Simulation summary

compound	symmetry	system	functional	remark	result
AuBiSbF₁₂	P1, triclinic	-	SCAN+rVV10	doubtful: it includes the strain energy of another functional's geometry	enthalpy of formation -1.9 eV per atom
CdZrF₆	Fm3̄m, cubic	(001) face, 12.7 Å film	WC	doubtful: it includes the strain energy of another functional's geometry	surface energy per unit area 0.3 J/m²
FeCo2	R3m	neutral Co-on-Fe antisite (6-fold site), 24-atom cell, Fe-rich	HSE	doubtful: it includes the strain energy of another functional's geometry	ΔEf -0.1 eV
PdCoO₂ delafossite	-	Bi substitutional on Co, 25% Bi	HSE	-	density of states within about 0.4 eV of the Fermi energy 0.223 states/eV per atom
Cs₂MgCl₄	I4/mmm, tetragonal	(100) face, 12.6 Å film	HSE	-	surface energy per unit area 0.2 J/m²
B2 CoGa	Pm-3m	As substituting for Ga, 1 in 16	r²SCAN	doubtful: the reference from which the result counts may be unsound	substitution energy E_sub 0.3 eV
α-TiAu	-	Na substitutional on Ti, 25% Na	MS-B86bl	-	density of states within about 0.4 eV of the Fermi energy 1.024 states/eV per atom
HfSnS₃Se	Pm, monoclinic	-	r2SCAN+D3(BJ)	-	length of lattice vector a 6.015 Å; lattice parameter b 3.668 Å; lattice parameter c 6.409 Å; crystallographic density Dx 5.548 g/cc; mean nearest-neighbour (NN) spacing 2.557 Å; average distance from Sn to its 6 nearest neighbors 2.597 Å
La8PtPd5	I-4	Au substituting for Pd (site 1 of 2), 1 in 10	DFT-LDA	doubtful: it includes the strain energy of another functional's geometry	substitution energy E_sub 0.1 eV
Fe4Pt	I4/m	(110) surface, 13.8 Å film	r²SCAN	-	surface energy per unit area 2.7 J/m²
Hf₂Ta₃VC₆	P3m1, trigonal	neutral vacant Ta site (site 2 of 3), 48-atom cell, from the pure elements	PET-OMat-S (machine-learned potential)	-	ΔEf 5.0 eV
Zr₂Ru₁₂Si₇	P6̄, hexagonal	neutral vacant Ru site (5-fold site), 42-atom cell, from the pure elements	r²SCAN	-	ΔEf 1.7 eV
CaRuO4	I41	neutral O interstitial, 24-atom cell	r2SCAN+rVV10	-	net spin magnetic moment per cell 0.000 μ_B; maximum spin magnetic moment on a single atom 0.912 μ_B
PdAg	P-6m2	neutral N interstitial, 36-atom cell, Pd-rich	r²SCAN	-	ΔEf 2.0 eV
BaMgSe₂O₈	R3̄, rhombohedral	-	MACE-MPA-0 (machine-learned potential)	-	compression modulus 42 GPa
NiCuSn₆	R3̄, rhombohedral	-	BLYP	-	density of states within about 0.4 eV of the Fermi energy 0.459 states/eV per atom